Simulation summary

When a Ga atom (with a share of the trapped electrons; neighbours O at 1.87, 1.88 and 1.93 Å; nearest metal In at 2.66 Å; 2.78 Å from the defect) at interstitial H (charge -1; as a hydroxyl; nearest metals Zn at 2.4 Å, Zn at 2.4 Å, Zn at 2.5 Å, In at 2.7 Å and Ga at 2.8 Å) in amorphous form of InGaZnO4 is calculated with DFT-r2SCAN (remark: a learned potential made the glass; metals trap two of the electrons, and in HSE06 such forms are almost never as stable as charge +1; includes a lasting rearrangement of the glass), the number of s electrons gained within the atom's sphere on introducing the defect is 0.05.